First-principles data

ZnMgSe2 [P3m1]; MACE-MPA-0+D3(BJ) (machine-learned potential); cell volume per atom: 25 Å³/atom